First-principles data

With optB86b-vdW on r2SCAN geometries, we obtain for K migration by the vacancy mechanism in Ir in Fm-3m (on Ir's site, paired with a vacancy of Ir) (remark: not checked against measurements) a migration barrier (in all three dimensions) of 2.46 eV, a top of the highest hop in which the guest moves (above the lowest guest-vacancy pair) of 0.17 eV and a solute-vacancy binding energy (positive if they attract) of 0.68 eV.

Calculations on the aqueous cleavage of the Si-O bond of Si(OH)3-OH by F⁻ (2 further explicit waters, etchant at 1 mol/L, associative path) with ωB97M-V/SMD//B3LYP-D4 (remark: this method missed its lab check) yield a Gibbs energy barrier at 25 °C (largest rise from the reactants or any minimum reached first) of 64.7 kJ/mol, a log10 of the Eyring rate per bond in s⁻¹ (25 °C, 1 mol/L of etchant) of 1.5 and a log10 of the second-order Eyring rate constant per bond in L mol⁻¹ s⁻¹ (25 °C, dilute limit) of 1.9.

With PW6B95-D3(BJ)//ωB97X-D3(BJ), we obtain for the reaction of NbI5 with SiHCl3 to form Nb(SiCl3)I4 and HI in the gas phase (remark: not checked against measurements) a reaction enthalpy at 298 K of 79.2 kJ/mol.

Calculations on Fe on Al's site at the Al core of the 30° Shockley partial in AlAs in F-43m (Burgers vector 1/6⟨112⟩, line along ⟨110⟩, glide plane (111), core structure: glide set, with its core atoms paired along the line, one defect per 16.1 Å of line) with HSE06 on r2SCAN geometries (remark: the same calculation in r2SCAN missed its lab check in Si) yield a binding energy to the dislocation (positive if they attract, charge 0) of 0.63 eV.

Calculations on Al:ZrO2 in the antipolar Pbca phase, 12.5 cation% Al, with compensating V_O on 3.12% of O sites (clamped to the polar phase's (001) plane at +2% biaxial strain, in its own lowest orientation, one quasi-random Zr28Al4O62 cell) with r2SCAN+rVV10 (remark: not checked against measurements) yield an energy relative to the monoclinic film of 87.3 meV per formula unit.

Calculations on the Ru-decorated bcc Mo Σ11(332)[1-10] symmetric tilt GB (substituting for Mo, 4.3 solute atoms per nm²) with r2SCAN + Landauer transport (remark: this method missed its lab check on pure metals' clean boundaries; the functionals differ widely on the added resistance; may not be converged) yield a specific resistance added to the clean boundary's of -0.065 fΩ m², a specific resistance of 0.849 fΩ m², a mean electron reflection probability of 50.5 % and a Landauer conductance per area of 0.5952 ×10¹⁵ S/m².

With HSE06-D3(BJ) on r2SCAN+rVV10 geometries, we obtain for one H2O molecule on free-standing graphene with a trivacancy (dissociated and chemisorbed) (remark: bonds of the sheet break open; one such state, which may not be the lowest; the spin state depends on the k-mesh) a net spin moment of 2 μB.

With rev-vdW-DF2, we obtain for the MoSi2(110) surface step MoF5(a) → MoF4(a) + F(a) (tetragonal phase, Mo/Si-terminated) (remark: this method puts whole depositions too far uphill) a reaction energy (each species adsorbed separately) of -0.61 eV.

With r2SCAN+rVV10 with HSE06 band edges, we obtain for interstitial Li in stibnite Sb2S3 in Pnma (in the growth that favours it most, with chemical potentials relative to the elements of -2.11 eV for Li) (remark: a lower state may be missing; not checked against measurements) a formation energy with Fermi level at valence band top (charge +1) of -0.61 eV and a formation energy with Fermi level in mid gap of 0.30 eV.

Calculations on the reaction Ni(iPr-amd)2* + H* → Ni(iPr-amd)* + HiPr-amd* on Ni/Si-terminated NiSi(010) (axes b < a < c) (HiPr-amd: N,N'-diisopropylacetamidine, iPr-amd: N,N'-diisopropylacetamidinate) with rev-vdW-DF2 (remark: this method puts whole depositions too far uphill; the surface itself rearranges) yield a reaction energy (each species adsorbed separately) of -2.43 eV.

Calculations on cleavage fracture on a (100) plane decorated with Ti_Cu substitutional defects in Cu in Fm-3m, No. 225 (3.92 Ti per nm² or 1 per 4 primitive cells of the plane, neutral cell, cut between atomic planes 1.79 Å apart) with r2SCAN (remark: not checked against measurements) yield a relaxed work of separation (both faces together) of 3.52 J/m².

With transition-state theory with Eckart tunneling on ωB97M-V//ωB97X-D3(BJ), we obtain for the gas-phase reaction MoH2Cp2 + Si(NH2)4 → MoH2(NH2)Cp + Si(NH2)3(cyclo[CHCHCHCHCH]) (second reactant: a molecular model of an amino group; surface modeled: silicon nitride) (remark: not checked against measurements; another of the model's groups binds in the highest saddle, which may lie too low; a lower saddle may exist) a log10 of the rate constant in cm³ molecule⁻¹ s⁻¹ (100 °C, high-pressure limit) of -50.3, a log10 of the rate constant in cm³ molecule⁻¹ s⁻¹ (200 °C, high-pressure limit) of -43.0, a log10 of the rate constant in cm³ molecule⁻¹ s⁻¹ (300 °C, high-pressure limit) of -38.2 and a log10 of the rate constant in cm³ molecule⁻¹ s⁻¹ (400 °C, high-pressure limit) of -34.9.

Calculations on the reactant complex of the gas-phase abstraction Ni(tmeda)Cl2 + NH2 → Ni(CH3N(CH3)CH2CHN(CH3)CH3)Cl2 + NH3 (doublet; tmeda: tetramethylethylenediamine) with PBE0-D3(BJ)//ωB97X-D3(BJ) (remark: not checked against measurements; spin-contaminated) yield an enthalpy at 298 K relative to the separated reactants of -44.8 kJ/mol.

With HSE06 on r2SCAN geometries, we obtain for an O atom (bonded to 2 In, 1 Ga and 1 Zn at 1.89 to 2.49 Å) in amorphous phase of In-Ga-Zn-O with 3:2:1 cation stoichiometry (defect-free, quenched sample 3) (remark: such values missed their lab check; a learned potential made the glass; the sign means little, as η is near 1) a quadrupole coupling C_Q of ¹⁷O of 2.51 MHz.

Calculations on an N atom (in C6H18HfN3; bonded to 2 C and Hf; one of 2 alike) of the adsorbed product of the step O-H* + Hf(NMe2)4 → O-Hf(NMe2)3* + HNMe2 on hydroxylated (001) surface of monoclinic ZrO2 with 7.5 bridging OH groups per nm² (coverage 0.93 per nm²) with r2SCAN on r2SCAN+rVV10 geometries (remark: the product may have lower forms) yield a Bader charge of N (ground state) of -1.30 e, a Bader charge of N (with the core hole, counting its charge) of -1.20 e, an adsorbate's gain of Bader electrons with the core hole (which overstates the charge transfer) of 0.17 and a range of the initial-state N 1s shifts over the like atoms (highest less lowest) of 0.05 eV.

With r2SCAN, we obtain for a free-standing 0.24 nm thick (110) film of ScAl in Pm-3m (1 atomic layer, 300 K, current along [1-10]) (remark: not checked against measurements; the relaxation wasn't fully converged; magnetic here, unlike the bulk, perhaps spuriously) a ballistic conductance per width (Fermi level shifted by -0.2 eV) of 2.74 G₀/nm, a ballistic conductance per width (Fermi level shifted by -0.1 eV) of 2.24 G₀/nm, a ballistic conductance per width (Fermi level shifted by +0.1 eV) of 1.79 G₀/nm and a ballistic conductance per width (Fermi level shifted by +0.2 eV) of 1.50 G₀/nm.

Calculations on the point defect Nb_Ge in diamond-cubic Ge in Fd-3m, No. 227 (at the measured lattice, charge -1, spin 1, about Td symmetry, nucleus: Ge with 4 Ge at 2.44 to 2.45 Å, 4.04 Å from the atom with the most spin, mean of 12 alike) with HSE06 (remark: the isotropic part lacks core polarization) yield a principal ⁷³Ge hyperfine value (smallest in size) of -8.27 MHz, a principal ⁷³Ge hyperfine value (middle in size) of -8.30 MHz and a principal ⁷³Ge hyperfine value (largest in size) of -9.06 MHz.

With r2SCAN+rVV10 on rev-vdW-DF2 geometries, we obtain for an ordered monolayer of the alcohol C10H5F17O (R-OH → RO* + H*, R = 1H,1H,2H,2H-perfluorodecyl, H* on a surface anion) on bare tetragonal SrTiO3(001), TiO2-ended (remark: not checked against measurements; a small difference, which magnifies errors) a reaction energy per added molecule (on going from 1.65 to 2.20 per nm², negative if favourable) of -1.4 eV and a reaction energy per added molecule (on going from 2.20 to 3.30 per nm², negative if favourable) of -2.2 eV.

With r2SCAN, we obtain for an O atom (bonded to 3 Ga; 2.82 Å from the defect) at an O vacancy (charge 0; the missing O was bonded to 3 Ga; nearest metals Ga at 1.5 Å, Ga at 1.8 Å, Ga at 2.4 Å, Ga at 2.9 Å and In at 3.6 Å) in amorphous In-Ga-O with In:Ga = 1:5 (remark: not checked against measurements; a learned potential made the glass; with the core hole its sign may differ) an initial-state O 1s binding-energy shift (relative to its element's mean in the defect-free film) of -0.07 eV and an initial-state O 1s binding-energy shift (relative to the same atom without the defect) of -0.02 eV.

Calculations on fluorine incorporated in place of oxygen in an amorphous Ga-Zn-O network (Ga-to-Zn ratio of 2 to 1) (mean over 6 sites with 2 Ga around the defect's anion) with HSE06 (remark: a learned potential made the glass; not checked against measurements; a lower hop is often missed; one hop doesn't show how mobile it is) yield a lowest single-hop barrier (charge +1, F moves to another place) of 1.54 eV.

With HSE06 on r2SCAN geometries, we obtain for an O atom (bonded to 3 In at 2.12 to 2.20 Å) in amorphous phase of In-Ga-Zn-O with 4:1:1 cation stoichiometry (defect-free, quenched sample 5) (remark: such values missed their lab check; a learned potential made the glass) a quadrupole coupling C_Q of ¹⁷O of 3.48 MHz.

Calculations on diffusion of Ga through the fcc Rh lattice with RPBE (remark: the same calculation in r2SCAN missed its lab check) yield an activation energy including any defect formation of 3.13 eV.

With r2SCAN+rVV10//rev-vdW-DF2, we obtain for the reaction Co(iPr-amd)2(g) + CH3OH(g) → Co(s) + 2 HiPr-amd(g) + HCHO(g) (HiPr-amd: N,N'-diisopropylacetamidine, iPr-amd: N,N'-diisopropylacetamidinate) (remark: this method missed its lab check, putting depositions too far uphill) an electronic reaction energy of -0.04 eV, a reaction free energy with each gas at 1 bar (200 °C) of -1.04 eV, a reaction free energy with each gas at 1 bar (300 °C) of -1.23 eV and a reaction free energy with each gas at 1 bar (400 °C) of -1.42 eV.

Calculations on near-interface O vacancy in HfO2/GaN(0001) (1.5 Å into the amorphous HfO2 from interface 2, the N face, (000-1), of GaN against HfO2, at a site bonded to 3 Hf) with HSE06 (remark: one site in one model; one charge is only metastable; the glass itself may hold the carrier; this method missed its lab check) yield a transition level above valence band of GaN (-1/-2) of 4.02 eV, a transition level below conduction band of GaN (-1/-2) of -0.81 eV, a transition level above valence band of amorphous HfO2 (-1/-2) of 4.78 eV and a transition level below conduction band of amorphous HfO2 (-1/-2) of 0.78 eV.

With HSE06, we obtain for the point defect F_i in HfZrO4 in P-1, No. 2 (an ordered alloy, with the pure elements as reservoirs) (remark: a lower state may be missing; the guest may have taken a host atom's site; not checked against measurements) a formation energy with Fermi level at valence band top (charge +3) of -3.74 eV.

Calculations on the reaction OH(surface) + HBr(g) → Br(surface) + H2O(g) on GaN(10-10), with one OH on each top Ga and one H on each top N, after replacing 6.1 OH per nm² by Br (0.99 nm² cell) with rev-vdW-DF2//r2SCAN+rVV10 (remark: not checked against measurements) yield a mean reaction energy (from zero up to this coverage) of -0.38 eV and a mean reaction energy (from 4.1 per nm² up to this coverage) of -0.12 eV.

Calculations on an In atom (neighbours O at 2.13, 2.18, 2.19, 2.20 and 2.60 Å; nearest metal Zn at 3.06 Å; 2.04 Å from the defect) with the most spin in its sphere at an O vacancy with one H 2.4 Å away (charge 0; as H on metal; the missing O was bonded to 2 In, 1 Ga and 1 Zn; the metals nearest to the vacant site are In at 2.0 Å, In at 2.0 Å, In at 2.6 Å, In at 3.3 Å and Ga at 3.5 Å) in amorphous phase of In-Ga-Zn-O with 5:1:3 cation stoichiometry with LAK on r2SCAN geometries (remark: not checked against measurements; a learned potential made the glass; the structure isn't a minimum in HSE06; it may ionize in a larger cell; the isotropic part lacks core polarization; this form is never the stable one in HSE06) yield an isotropic ¹¹⁵In hyperfine coupling of 2840 MHz, a principal ¹¹⁵In hyperfine value (smallest in size) of 2783 MHz, a principal ¹¹⁵In hyperfine value (middle in size) of 2787 MHz and a principal ¹¹⁵In hyperfine value (largest in size) of 2949 MHz.

With ωB97M-V/SMD//B3LYP-D4, we obtain for the third transition state for F⁻ attack on the Si-N bond of Si(OH)3-NHSiH3, a cluster model of Si3N4, in aqueous solution (6 further explicit waters, etchant at 1 mol/L, associative path; at this point: H transfer) a Si-N Wiberg bond order (bond to the leaving group) of 0.37, an intrinsic atomic orbital charge on the central Si of 1.88 e and an intrinsic atomic orbital charge on the leaving N of -0.93 e.

Calculations on the point defect Nb_Si in 4H-SiC in P63mc, No. 186 (in its lowest form at each charge) with HSE06 (remark: not checked against measurements) yield a transition level above valence band (+1/0) of 2.09 eV, a pressure coefficient of the transition level's height above the valence band (+1/0) of 9 meV/GPa and a pressure coefficient of the transition level's depth below the conduction band (+1/0) of -7 meV/GPa.

With RPBE ΔSCF on r2SCAN+rVV10 geometries, we obtain for a surface Ag atom (bonded to 9 Ag, and to Al of the adsorbate; level with the adsorbate-free surface's top heavy atom; one of 3 alike) beside the adsorbed product of the step AlMe3 → AlMe2* + Me* on adsorbate-free Ag(111) (coverage 0.87 per nm²) (remark: its lab check passed, but had no case like this; the product may have lower forms) a core-level Ag 3d5/2 binding energy (from the Fermi level, calibrated to one measured line) of 368.36 eV and a core-level Ag 3d5/2 binding-energy shift (relative to the substrate's own line) of 0.05 eV.

Calculations on Mg/Nb-codoped HfO2 in the antipolar Pbca phase, 3.12 cation% Mg and 6.25 cation% Nb (stress-free, one quasi-random Hf29Nb2MgO64 cell) with r2SCAN+rVV10 yield a mean Bader charge of Nb of 2.88 e, a mean Bader charge of Hf of 2.73 e, a mean Bader charge of Mg of 1.78 e and a mean Bader charge of O of -1.35 e.

With HSE06, we obtain for the F_O–Y_Ge center in α-quartz GeO2 in P3121, No. 152 (in its lowest form at each charge) (remark: not checked against measurements) a lowest principal value of the elastic dipole (positive if it expands the crystal) (charge -2, Fermi level at the valence band top) of 2.8 eV, a middle principal value of the elastic dipole (positive if it expands the crystal) (charge -2, Fermi level at the valence band top) of 3.5 eV and a highest principal value of the elastic dipole (positive if it expands the crystal) (charge -2, Fermi level at the valence band top) of 11.7 eV.